At the DFT-r2SCAN level, Nb5CN4 in P-6m2 shows an a-axis length of 2.973 Å, a unit-cell parameter c of 14.34 Å, a theoretical density of 8.056 g/cc and a mean distance to the closest neighbouring atom of 2.223 Å.